Calculated properties

a-InGaZnO4 (cooling rate 3 K/ps), O atom (neighbours Ga at 1.80 Å (which has 3 O), Ga at 1.83 Å (4 O), Zn at 2.00 Å (4 O); 2.49 Å from the defect) at an O vacancy (charge +1; the missing O was bonded to 3 Ga; nearest metals Ga at 1.8 Å, Ga at 2.0 Å, Ga at 2.4 Å, Ga at 2.8 Å and Zn at 3.4 Å) / HSE06 on r²SCAN geometries (remark: not checked against measurements; a learned potential made the glass; this form is never the stable one in HSE06) / isotropic ¹⁷O hyperfine coupling: -35.9 MHz / principal ¹⁷O hyperfine value (smallest in size): -22.8 MHz / principal ¹⁷O hyperfine value (middle in size): -23.6 MHz / principal ¹⁷O hyperfine value (largest in size): -61.3 MHz